Calculated properties

1. Y₂CN₂O₂ in P6₃/mmc, No. 194: evGW@r2SCAN computed smallest direct gap 5.836 eV
2. Ag₅PO₄F₂ in Amm2, No. 38: r²SCAN computed smallest direct gap 0.652 eV
3. C13H10N4Se5 in C2: rVV10 (remark: doubtful: the cells may differ in a second way, such as a distortion that only some of them made, so their differences needn't come from the stated change) computed smallest direct gap 0.649 eV
4. Hg₂Cd₄S₂Te₃Se in Cm, No. 8, lattice parameters set to Hg₂Zn₄S₂Te₃Se values: HSE (remark: doubtful: a control may not isolate what it is meant to, or may not be quite as described) computed smallest direct gap 0.465 eV
5. CsAuBr2 in P4/nmm: HSE computed smallest direct gap 2.109 eV, m_h* (harmonic average over directions) 1.094 mₑ
6. TlGaCl6 in C2: DD-r2SCANH computed smallest direct gap 4.939 eV, median of the energy distribution of optical transitions 10.92 eV
7. COTe in R3m, No. 160: r2SCAN+D4 computed smallest direct gap 3.288 eV
8. B₅P₂AsSb₂ in Imm2, No. 44: HSE computed smallest direct gap 1.169 eV
9. ordered Cu₂CdGeSe₀.₅S₀.₅Te₃ in Cm, No. 8, -1.5% biaxial strain parallel to (001): B3PW91 computed smallest direct gap 0.944 eV
10. CF₅NS₂ in P1̄, No. 2: CAM-B3LYP computed smallest direct gap 7.869 eV
11. ordered Hf₀.₅Zr₀.₅SiC₂ in P3m1, No. 156, (0001) biaxial strain, ε_∥ = +4.5%, ε_⊥ = 0: ωB97X computed smallest direct gap 6.352 eV, median of the energy distribution of optical transitions 10.28 eV
12. LaScAg₂Cd₂As₄ in P3m1, No. 156: SCAN computed smallest direct gap 0.642 eV
13. Ca₂LaNbO₆ in C2/m, No. 12: r2SCANh computed smallest direct gap 4.589 eV
14. BaCdAsF in P4/nmm, No. 129: MS0 computed smallest direct gap 1.144 eV
15. LaSn₂BiO₆ in R3̄, No. 148, uniaxial strain ε = +1% along [112̄0]: GGA-PBEsol computed smallest direct gap 1.280 eV
16. Co4As4Te3Se in R3: GGA-PBEsol computed smallest direct gap 0.488 eV
17. RbNbCl6 in C2/m: vdW-DF-C09 computed smallest direct gap 1.919 eV
18. Tl₂SnH₅F in I4mm, No. 107: SOGGA11-X computed smallest direct gap 4.207 eV, median of the energy distribution of optical transitions 8.088 eV
19. HgAlSbS in R3m: TASK computed smallest direct gap 0.488 eV
20. Be₂Mg₃Se₂Te₃ in R3m, No. 160, +1% biaxial strain parallel to (0001): HSE computed smallest direct gap 2.298 eV, m_h* (harmonic average over directions) 0.478 mₑ, strain energy per atom 1.386 meV/atom, average of the two in-plane principal stresses (tension taken as positive) 0.840 GPa
21. C14H10N2 in P21/c: HSE06+D3(BJ) computed smallest direct gap 3.427 eV
22. BaTiPb₂O₆ in P4mm, No. 99: AM05 (remark: doubtful: the gap is so narrow that the bands may be crossed or inverted) computed smallest direct gap 0.867 eV
23. Pb₃ZrTi₂O₉ in Cm, No. 8: HSE computed smallest direct gap 3.918 eV
24. CSe₂ in P4₂/mnm, No. 136, under an applied pressure of 4.5 GPa: B3LYP computed smallest direct gap 2.763 eV